Calculated properties

Zr_Mo+V_Se defect complex in free-standing 2H-MoSe2 single layer
functional: HSE06
remark: the spin is unsure; such sites, shapes and spins missed their lab check
net spin moment (charge +1): 3 μB
net spin moment (charge 0): 2 μB

Cl_S–V_S complex with the vacancy across the layer in free-standing monolayer 2H-WS2
functional: HSE06
remark: the spin is unsure; such sites, shapes and spins missed their lab check
net spin moment (charge -1): 2 μB

interstitial Ti inside the layer in free-standing monolayer InSe
functional: HSE06
remark: the same atoms are lower as another defect; such sites, shapes and spins missed their lab check
net spin moment (charge 0): 2 μB
distance from the Ti atom to its nearest neighbour, Se (charge 0): 2.49 Å
Bader charge of the Ti atom (charge 0): 1.33 e
net spin moment (charge -1): 1 μB
distance from the Ti atom to its nearest neighbour, Se (charge -1): 2.43 Å
Bader charge of the Ti atom (charge -1): 1.42 e

N vacancy close to the interface between SiO2 and the underlying Si3N4, 3-coordinated site (all Si) in amorphous Si3N4, 2.4 Å away from interface 2
functional: HSE06
remark: one site in one model
net spin moment (charge state 0): 1 μB
shortest distance across the vacancy, Si-Si (charge state 0): 2.51 Å
largest Hirshfeld spin of one atom, on Si (charge state 0): 0.29 μB

an extra Mg atom in amorphous SiOₓ with x = 1.5, charge 0, mean over cells
functional: r2SCAN
remark: the glass is a bond-switching model; charge or spin leaves the guest in some cells; an electronic state is unsure
net spin moment (at the transition state of migration): 0 μB
distance from Mg to its nearest atom (at the transition state of migration): 2.17 Å
strain energy of the glass (at the transition state of migration): 1.91 eV

O dangling bond (single Si back-bond) near SiO2 on Si(001), model no. 4, 3.1 Å deep in a-SiO2, measured from interface 2
functional: HSE06
remark: one site in one model
net spin moment (charge state -1): 0.00 μB
length of the O atom's shortest bond, to Si (charge state -1): 1.573 Å
intrinsic atomic orbital (IAO) charge of the O atom (charge state -1): -0.93 e

vacant O site near the boundary between Al2O3 and Al0.25Ga0.75N(0001), Ga-face (0001) Al0.25Ga0.75N against a-Al2O3, interface 1, 0.8 Å into the amorphous side, local environment 2 Al + 1 Ga
functional: HSE06
remark: one site in one model
net spin moment (charge state +1): 1 μB
shortest distance across the vacancy, Al-Ga (charge state +1): 3.27 Å
largest Hirshfeld spin of one atom, on Ga (charge state +1): 0.36 μB

H_i near the a-HfO2/a-InGaZnO4 interface, host a-HfO2, depth from interface 1: 0.3 Å, bonded neighbors: 1 O at q = +1, 1 In and 1 Zn at q = -1
functional: HSE06
remark: one site in one model
net spin moment (charge state +1): 0.00 μB
length of the H atom's shortest bond, to O (charge state +1): 0.975 Å
intrinsic atomic orbital (IAO) charge of the H atom (charge state +1): 0.38 e